Computed values

4H-SnS2 (P63mc), Ca substituting for Sn, 1 in 8 by r2SCAN-L (remark: doubtful: it includes the strain energy of another functional's geometry) => substitution energy E_sub -0.13 eV
triclinic CrCoTe₂Br₂ (P1̄, no. 2) by HISS => net magnetization 0.50 μ_B/atom